{"formula": "PdCu2", "sg": "I4/mmm, tetragonal", "case": "neutral Cu-on-Pd antisite defect, 27-atom cell, Pd-rich", "xc": "DFT-HSE06", "remark": "doubtful: it includes the strain energy of another functional's geometry", "defect formation energy [eV]": 0.8}